| Compound | Symmetry | Method | Bulk elastic modulus [GPa] |
|---|---|---|---|
| europium indium oxide EuIn2O4 | Fd-3m | r2SCAN+rVV10 | 137 |